Computed values

r²SCAN+rVV10 gives the band of the O-H stretch of weakly hydrogen-bonded OH bonded to Si (the 2nd highest in wavenumber of 3 such; one mode per cell) at the reacting site after the step Hf-O-H* + HfCl4 → Hf-O-HfCl3* + HCl (earlier: HfCl4 binds at O-H and loses Cl as HCl, then H2O replaces the grafted group's Cl with OH, releasing HCl (three times)) on SiO2(101) (α-cristobalite, 4.9 single silanols/nm²) (simulation cell of 1.6 nm²) (remark: the product may have lower forms) a mean bond length ⟨r⟩ of the stretching bonds of 0.968 Å, a longitudinal Cartesian force constant between the bonded atoms of 46.7 eV/Å² and a length of the H···Cl hydrogen bond of 2.43 Å.